Calculated properties

| compound | space group | theory | result |
|---|---|---|---|
| Zr2Ni2InBi | I-42d | hybrid DFT (HSE06) | theoretical min. direct gap 0.50 eV; theoretical E_g^SOC 0.48 eV; theoretical min. direct gap (incl. SOC) 0.48 eV |
| Ba2Mg3Ag | R-3m, #166 | DFT (r2SCAN) | average atomic basin volume of barium from Bader analysis 32.4 Å³; average atomic basin volume of magnesium from Bader analysis 28.0 Å³; average atomic basin volume of silver from Bader analysis 41.6 Å³ |
| CaMg3O4 | Cmmm, #65 | r2SCAN with spin–orbit coupling | hole-band spin splitting 0.00 meV; linear-in-k valence-band spin-splitting parameter 0.00 eV Å; conduction band spin-splitting energy 0.00 meV; spin-splitting coefficient α for conduction electrons 0.00 eV Å |
| MgAg2Au3 | Cmmm, #65 | DFT (r2SCAN) | real part of the dielectric function at 633 nm -16; imaginary part of the dielectric function at 633 nm 7.3 |